{"compound": "rock-salt CsH", "space_group": "Fm-3m", "method": "GGA-PBE", "hole mass (harmonic mean over directions) [m_e]": 0.756, "shear modulus (Hill average) [GPa]": 6.83, "Young's modulus (Hill average) [GPa]": 16.38, "elastic constant C11 [GPa]": 20.85, "elastic constant C12 [GPa]": 3.16}
{"compound": "BeZnS2", "space_group": "No. 156", "system": "uniaxially strained by +2% along [0001]", "method": "WC", "hole mass (harmonic mean over directions) [m_e]": 0.529, "energy relative to the unstrained cell [meV/atom]": 3.291, "uniaxial stress, positive in tension [GPa]": 3.338}
{"compound": "zinc-blende AlP", "space_group": "F-43m", "system": "at 6 GPa", "method": "rSCAN", "hole mass (harmonic mean over directions) [m_e]": 0.373}
{"compound": "T2-MgAl2C2", "method": "PW91", "hole mass (harmonic mean over directions) [m_e]": 0.617}